DFT results

formula  symmetry  system  functional  remark  result
trigonal TiV3In2C2  P3m1  -  SCAN  -  density of states within about 0.4 eV of the Fermi energy 0.608 states/eV per atom
UCuGa  P63/mmc  (10-10) surface, 7.9 Å film  DFT (LDA)  -  surface energy 1.78 J/m²
orthorhombic In2Ga3AsSb4  Imm2  neutral indium antisite on the antimony site (site 3 of 4), 30-atom cell, μi = μi(pure element)  DFT-HSE06  doubtful: it includes the strain energy of another functional's geometry  E_f 1.87 eV
GdCo2B2  I4/mmm  (101) surface, 9.9 Å film  PBEsol+DMFT  -  maximum PM-phase persistent d-shell moment 0.110 μB; maximum instantaneous local moment of a d shell 1.417 μB; quasiparticle mass enhancement 1/Z 1.161